* rock-salt magnesia, palladium substitutional on magnesium (Pd_Mg), net magnetization 1 μB (q = +1), 2 μB (q = 0): HSE06 transition level above valence band (+1/0) 2.24 eV, transition level below conduction band (+1/0) 4.30 eV
* BiSbTe3 (P2/m), ruthenium substitutional on bismuth (Ru_Bi), ordered alloy: DD-RSH-CAM + a hydrogenic model with r2SCAN's band mass (remark: an unsure finite-size correction; spin-orbit coupling matters here, and is left out; less sure for a partly filled d or f shell; this method missed its lab check) transition level above valence band (0/-1) 0.00 eV, transition level below conduction band (0/-1) 0.47 eV
* AlInP2 (P-4m2), platinum substitutional on aluminum (Pt_Al): G0W0@r2SCAN + r2SCAN relaxation energies (remark: spin-orbit coupling matters here, and is left out; less sure for a partly filled d or f shell; a doubtful quasiparticle; not converged with the cell's size; not checked against measurements) transition level above valence band (0/-1) 1.08 eV
* 4H-SiC (P63mc), P on C's site next to P on Si's site, on the hexagonal site of C and the quasi-cubic site of Si, net spin 1 μB at charge +1 and 0 μB at charge 0: HISS (remark: one charge is never the lowest (negative U); this method missed its lab check) transition level above valence band (+1/0) 2.85 eV, transition level below conduction band (+1/0) 0.83 eV
* 2H-MoSe2 (P63/mmc), Bi on Se's site: DD-RSH-CAM (remark: spin-orbit coupling matters here, and is left out; this method missed its lab check) transition level above valence band (0/-1) 0.24 eV, transition level below conduction band (0/-1) 1.14 eV
* rhombohedral lanthanum aluminum oxide, nitrogen substitutional on oxygen neighboring a nitrogen substitutional on oxygen (N_O–N_O), global-minimum configuration found for each charge state: DD-r2SCAN (remark: not checked against measurements) transition level above valence band (+3/+2) 2.00 eV
* hafnium zirconate (HfZrO4) (Pc), oxygen–zirconium divacancy (Vac_O–Vac_Zr), O site, CN = 1 Hf + 2 Zr, ⟨d⟩ = 2.11 Å, M = 1 μB (q = -1) and 0 μB (q = -2): DD-r2SCAN (remark: one charge is never the lowest (negative U)) transition level above valence band (-1/-2) 1.77 eV, transition level below conduction band (-1/-2) 4.56 eV
* GaAlSb2 (P-4m2), interstitial B, an ordered alloy: HSE06 (remark: a lower state may be missing; the guest may have taken a host atom's site; spin-orbit coupling matters here, and is left out; this method missed its lab check) transition level above valence band (+1/-1) 0.76 eV, transition level below conduction band (+1/-1) 0.33 eV
* cubic BAs (F-43m), Ni on B's site, in its lowest form at each charge: HSE06 (remark: not checked against measurements) transition level above valence band (-1/-2) 1.63 eV, pressure coefficient of the transition level's height above the valence band (-1/-2) -3 meV/GPa, pressure coefficient of the transition level's depth below the conduction band (-1/-2) -4 meV/GPa
* alpha-gallium(III) nitride, beryllium substitutional on gallium neighboring a calcium substitutional on gallium (Be_Ga–Ca_Ga), global-minimum configuration found for each charge state: HSE06 (remark: not checked against measurements) transition level above valence band (0/-1) 0.83 eV, pressure coefficient of the transition level's height above the valence band (0/-1) -4 meV/GPa, pressure coefficient of the transition level's depth below the conduction band (0/-1) 42 meV/GPa
* YAG (Y3Al5O12) (Ia-3d), Ba on Al's site, on the 24d site with 4 O neighbours at a mean 1.77 Å: r2SCAN with HSE06 band edges + a polaron self-interaction correction (remark: a lower state may be missing; a charge may not be stable; the host's gap may be too narrow; the carriers probably lie mostly on the host's atoms; this method missed its lab check) transition level above valence band (0/-1) 2.20 eV, transition level below conduction band (0/-1) 4.06 eV
* monoclinic HfO2 (P21/c), Si on Hf's site next to W on Hf's site, net spin 1 μB at charge +1 and 2 μB at charge 0, in a metastable form at charge 0: r2SCAN (remark: this method missed its lab check) transition level above valence band (+1/0) 3.30 eV, transition level below conduction band (+1/0) 1.28 eV
* silicon carbodiimide nitride (Si2CN4) (Aea2), iron in an interstitial position (Fe_i): r2SCAN with HSE06 band edges (remark: a lower state may be missing; less sure for a partly filled d or f shell; an unsure finite-size correction; the carriers may be the host's own; a charge may not be stable; the host's gap may be too narrow) transition level above valence band (-2/-3) 5.43 eV, transition level below conduction band (-2/-3) 0.35 eV
* Bi3SbTe6 (R-3m), hydrogen in an interstitial position (H_i), ordered alloy: r2SCAN+rVV10 with HSE06 band edges (remark: a lower state may be missing; spin-orbit coupling matters here, and is left out; this method missed its lab check) transition level above valence band (+1/-1) 0.46 eV, transition level below conduction band (+1/-1) 0.24 eV
* bixbyite scandium(III) oxide, silver in an interstitial position (Ag_i): DD-RSH-CAM (remark: a lower state may be missing; the guest may have taken a host atom's site; less sure for a partly filled d or f shell; the host's gap may be too wide; this method missed its lab check) transition level above valence band (+1/-1) 5.61 eV, transition level below conduction band (+1/-1) 1.66 eV
* cubic dysprosium(III) oxide, iron in an interstitial position (Fe_i): HSE06 (remark: a lower state may be missing; less sure for a partly filled d or f shell; a charge may not be stable; the host's gap may be too narrow; this method missed its lab check) transition level above valence band (0/-1) 5.36 eV, transition level below conduction band (0/-1) 0.11 eV